K2O6Pu3 (C2/m) / r2SCAN+U / E_above_hull 52 meV/atom / density ρ 7.24 g cm⁻³